Calculated properties

Task: estimate the r2SCAN result for Zn substituting for Rh in Mn2Ir9Rh [P4/mmm] (1 in 4).
Answer: D(E) averaged from about 0.4 eV below to about 0.4 eV above EF 0.982 states/eV per atom, degree of spin polarisation around EF 29.66 % and maximum site-projected spin moment 3.418 Bohr magnetons

Task: estimate the PET-OMat-S (machine-learned potential) result for CdCu2Ga2Hg3Se8 [C2].
Answer: compression modulus 50 GPa

Task: estimate the PET-MAD-S 1.6 (machine-learned potential) result for Cd2PoSe [I-42d].
Answer: average volume per atom 33 Å^3/atom

Q: What does DD-r²SCANH give for Be substituting for Mg (Be_Mg) (4-fold site) in Mg3Nb6O11 [P-3m1] (1/9 substitution)?
A: The calculated largest gap near EF is 1.479 eV and the calculated occupied-unoccupied gap is 1.479 eV.

Q: What does HSE06 give for AlCu4In5Ni4 [Amm2] (remark: doubtful: it includes the strain energy of another functional's geometry)?
A: The ΔHf is -0.1 eV/atom.

Q: What does HSE06 give for a (10-10)-oriented surface of LaNaSe2 [R-3m] (12.5 Å thick)?
A: The CBM depth below vacuum is 2.6 eV.

Q: What does HSE12s give for a (1 1 0)-oriented surface of CoRuY2 [Fm-3m] (9.4 Å thick)?
A: The D(E) averaged from about 0.2 eV below to about 0.2 eV above EF is 0.577 states/eV per atom, the degree of spin polarisation around EF is -18.35 % and the maximum site-projected spin moment is 1.926 Bohr magnetons.

Task: estimate the PBEsol result for a neutral native O interstitial (O_i) in CoO6RhSr [P312] (27-atom supercell, elemental reference states) (remark: doubtful).
Answer: formation enthalpy 0.7 eV

Q: What does r²SCAN+SOC give for a (1 0 1)-oriented surface of Cu4Pt5W [P4/mmm] (10.9 Å thick)?
A: The D(E) averaged from about 0.2 eV below to about 0.2 eV above EF is 0.707 states/eV per atom.

Q: What does SOGGA11 give for FeMnNi12Pt2 [P4/mmm]?
A: The D(E) averaged from about 0.4 eV below to about 0.4 eV above EF is 1.450 states/eV per atom and the maximum site-projected spin moment is 3.006 Bohr magnetons.

Q: What does HSE06 give for a (1 1 0)-oriented surface of MgSe2Zn [I-42d] (4.1 Å thick)?
A: The average nearest-neighbor distance is 2.411 angstrom, the slab thickness between the outermost nuclei is 2.537 angstrom and the shortest interatomic contact is 2.382 angstrom.

Q: What does HSE06 give for a two-dimensional crystal of 14H-lead iodide [P3m1] (2 monolayers)?
A: The ionization potential (IP) is 6.8 eV.

Task: estimate the vdW-DF2 result for a (10-10)-oriented surface of Ag3As2Ca3Sb [P-62m] (6.2 Å thick) (remark: doubtful: it includes the strain energy of another functional's geometry).
Answer: surface formation energy 0.8 J m-2

Task: estimate the r²SCAN+D3(BJ)-ATM result for Nb substituting for Hf (Nb_Hf) (4-fold site) in HfS3TeZr [P2/m] (1/4 substitution) (remark: doubtful).
Answer: net μ_spin per cell 0.250 Bohr magnetons and maximum site-projected spin moment 0.223 Bohr magnetons

Task: estimate the r2SCAN result for a neutral Cu monovacancy (V_Cu) in Cu2Li2S4Ti [I-42m] (36-site supercell) (remark: doubtful).
Answer: net μ_spin per cell 0.334 Bohr magnetons and maximum site-projected spin moment 0.057 Bohr magnetons

Task: estimate the rev-vdW-DF2 result for Hf substituting for Sr (Hf_Sr) in Ca2Cu2Sr [P4/mbm] (1/6 substitution).
Answer: D(E) averaged from about 0.4 eV below to about 0.4 eV above EF 0.713 states/eV per atom